Ni<sub>2</sub>CuAl<sub>4</sub> (R-3m) by MACE-MPA-0 (machine-learned potential) => wavenumber of the lowest-lying optical phonon at the Brillouin zone centre (negative if imaginary) 110.1 cm^-1
Co<sub>3</sub>PtCu (R3m) by SevenNet-0 (machine-learned potential) => wavenumber of the lowest-lying optical phonon at the Brillouin zone centre (negative if imaginary) 50.85 cm^-1
RuNi<sub>3</sub> (Pm-3m) by PET-OMat-S (machine-learned potential) => wavenumber of the lowest-lying optical phonon at the Brillouin zone centre (negative if imaginary) 178.5 cm^-1
Al3Co4Ag (P3m1) by PET-OMat-S (machine-learned potential) => wavenumber of the lowest-lying optical phonon at the Brillouin zone centre (negative if imaginary) 53.49 cm^-1
Pb<sub>3</sub>Ge<sub>2</sub>O<sub>7</sub> (R-3c) by SevenNet-0 (machine-learned potential) => wavenumber of the lowest-lying optical phonon at the Brillouin zone centre (negative if imaginary) 16.00 cm^-1
Pd<sub>4</sub>In<sub>3</sub> (R-3) by PET-OMAD-S (machine-learned potential) => wavenumber of the lowest-lying optical phonon at the Brillouin zone centre (negative if imaginary) 42.67 cm^-1
BeMg<sub>3</sub>S<sub>2</sub>Te<sub>2</sub> (R3m) by SG4 => wavenumber of the lowest-lying optical phonon at the Brillouin zone centre (negative if imaginary) 27.59 cm^-1
Ag<sub>2</sub>ReCl<sub>6</sub> (Fm-3m) by GGA-PBEsol => wavenumber of the lowest-lying optical phonon at the Brillouin zone centre (negative if imaginary) -133.8 cm^-1
ScAgCd<sub>2</sub> (Fm-3m) by SevenNet-l3i5 (machine-learned potential) => wavenumber of the lowest-lying optical phonon at the Brillouin zone centre (negative if imaginary) 88.35 cm^-1
Cd<sub>5</sub>ZnS<sub>5</sub>Se (Cm) by Stillinger-Weber (force field) => wavenumber of the lowest-lying optical phonon at the Brillouin zone centre (negative if imaginary) 82.86 cm^-1
Al<sub>5</sub>N<sub>4</sub>As (R-3m) by GGA-PBEsol => wavenumber of the lowest-lying optical phonon at the Brillouin zone centre (negative if imaginary) -106.4 cm^-1
NaMg<sub>3</sub>CdP<sub>3</sub> (Pmm2) by PET-OMat-S (machine-learned potential) => wavenumber of the lowest-lying optical phonon at the Brillouin zone centre (negative if imaginary) -64.71 cm^-1
PdCoSn (P4/nmm) by MACE-MPA-0 (machine-learned potential) => wavenumber of the lowest-lying optical phonon at the Brillouin zone centre (negative if imaginary) 18.67 cm^-1
NiSi<sub>2</sub> (Fm-3m), (001) plane strained biaxially by -1.5% by GFN1-xTB (tight binding) => wavenumber of the lowest-lying optical phonon at the Brillouin zone centre (negative if imaginary) 150.8 cm^-1
Ba<sub>2</sub>SrBr<sub>6</sub> (P-62m) by SevenNet-l3i5 (machine-learned potential) => wavenumber of the lowest-lying optical phonon at the Brillouin zone centre (negative if imaginary) 39.19 cm^-1
Ba<sub>2</sub>Li<sub>2</sub>HfS<sub>5</sub> (C2/m) by PET-MAD-S 1.6 (machine-learned potential) => wavenumber of the lowest-lying optical phonon at the Brillouin zone centre (negative if imaginary) 46.83 cm^-1
Ni9ZnBi2 (P4/mmm) by GGA-PBEsol => wavenumber of the lowest-lying optical phonon at the Brillouin zone centre (negative if imaginary) 70.79 cm^-1
In<sub>3</sub>P<sub>2</sub>Sb (P31m) by PET-OMAD-S (machine-learned potential) => wavenumber of the lowest-lying optical phonon at the Brillouin zone centre (negative if imaginary) 41.18 cm^-1
La2Pd4P3 (I-4m2) by HSE06 hybrid DFT => wavenumber of the lowest-lying optical phonon at the Brillouin zone centre (negative if imaginary) 68.41 cm^-1
AuAs<sub>3</sub>O<sub>8</sub> (C2/m) by MACE-MPA-0 (machine-learned potential) => wavenumber of the lowest-lying optical phonon at the Brillouin zone centre (negative if imaginary) -65.21 cm^-1
Zn<sub>4</sub>AlGaO<sub>7</sub> (P6<sub>3</sub>/mmc) by GGA-PBEsol => wavenumber of the lowest-lying optical phonon at the Brillouin zone centre (negative if imaginary) 28.56 cm^-1
PdTe<sub>2</sub>Br<sub>6</sub> (P-1) by rVV10 => wavenumber of the lowest-lying optical phonon at the Brillouin zone centre (negative if imaginary) 28.37 cm^-1
Co<sub>2</sub>PtAl<sub>4</sub> (R-3m) by HSE06 hybrid DFT => wavenumber of the lowest-lying optical phonon at the Brillouin zone centre (negative if imaginary) 158.1 cm^-1
ScTi<sub>2</sub>As (Cmcm) by MACE-MPA-0 (machine-learned potential) => wavenumber of the lowest-lying optical phonon at the Brillouin zone centre (negative if imaginary) 100.9 cm^-1
Nb<sub>7</sub>W<sub>6</sub>O<sub>30</sub> (P3) by MACE-MPA-0 (machine-learned potential) => wavenumber of the lowest-lying optical phonon at the Brillouin zone centre (negative if imaginary) -197.2 cm^-1
CuSbTe<sub>3</sub> (Cmc2<sub>1</sub>) by MACE-MPA-0 (machine-learned potential) => wavenumber of the lowest-lying optical phonon at the Brillouin zone centre (negative if imaginary) 13.27 cm^-1
PbHg<sub>5</sub>Se<sub>6</sub> (C2/m) by r2SCAN meta-GGA => wavenumber of the lowest-lying optical phonon at the Brillouin zone centre (negative if imaginary) -37.74 cm^-1
LaAlS<sub>3</sub> (R-3c) by PBEsol+D3 => wavenumber of the lowest-lying optical phonon at the Brillouin zone centre (negative if imaginary) 58.69 cm^-1
TiAg<sub>2</sub>Al<sub>5</sub> (I4/mmm) by HSE12 => wavenumber of the lowest-lying optical phonon at the Brillouin zone centre (negative if imaginary) 88.96 cm^-1
HfNF (R-3m) by GGA-PBEsol => wavenumber of the lowest-lying optical phonon at the Brillouin zone centre (negative if imaginary) 115.7 cm^-1, relative permittivity ε<sub>r</sub> (electronic contribution, averaged over directions) 5.499, mean long-wavelength refractive index 2.345, birefringence Δn (n<sub>e</sub> − n<sub>o</sub>) -0.307
Ru6BSi2 (P-62m) by GGA-PBEsol => wavenumber of the lowest-lying optical phonon at the Brillouin zone centre (negative if imaginary) 104.9 cm^-1
BaAg<sub>2</sub> (P6/mmm) by GGA-PBEsol => wavenumber of the lowest-lying optical phonon at the Brillouin zone centre (negative if imaginary) 68.79 cm^-1